LDA run on ZrTaNiSi₃ (Amm2, #38) finished: density of electronic states g(E) within roughly 0.2 eV on either side of the Fermi level = 0.505 states/eV per atom
r²SCAN run on ordered Mg₀.₇₅Cd₀.₂₅O (C2/m, #12) finished: hole eff. mass (directional harmonic avg.) = 1.226 m_e
HSE03 run on ScInS₂ (R3m, #160) finished: calculated bandgap = 0.7 eV
r²SCAN run on CsCN (Pmmn) finished: calculated density = 2.798 g/cm3, avg. NN distance rNN = 1.852 Å, unit-cell edge length a = 4.814 Å, unit-cell parameter b = 6.836 Å, cell parameter along the c axis = 5.731 Å, mean distance between the cesium site and the 8 closest atoms = 3.393 Å; vs experiment: CsCN (Pm-3m): density = 3.34 g/cm³
r²SCAN run on SrCuYSe₃ (P2₁/m, #11) (remark: doubtful) finished: hole eff. mass (directional harmonic avg.) = 0.889 m_e
WC run on Ca₃SSe₂ (P-3m1, #164) finished: effective mass of electrons = 0.40 m_e
LDA run on ZnCo₂In (P4/mmm, #123) finished: V/N = 13 Å3/atom
r²SCAN run on Fr₂AgScBr₂Cl₄ (I4/mmm, #139) finished: V/N = 31 Å3/atom
HISS run on Cd₂ZnSeTe₂ (Cmc2₁, #36) finished: V/N = 30 Å3/atom
rVV10 run on HfSn₂S₆ (P-3m1, #164) finished: V/N = 23 Å3/atom
PBEsol run on 33R-carborundum (R3m, #160), biaxially strained by +1.5% in the (0001) plane finished: lowest zone-center optical phonon frequency (negative if imaginary) = 82.06 cm^-1, direction-averaged optical dielectric constant = 7.256, static refractive index n(0) averaged over directions = 2.694, birefringence Δn (ne − no) = 0.024; vs experiment: unstrained SiC (3C, F-43m): electronic permittivity = 6.38 (298 K); unstrained SiC (moissanite, P63mc): refractive index = 2.67, size of the birefringence = 0.043 (synthetic)
AM05 run on TiVB₄ (P6/mmm, #191) finished: calculated bandgap = 0.0 eV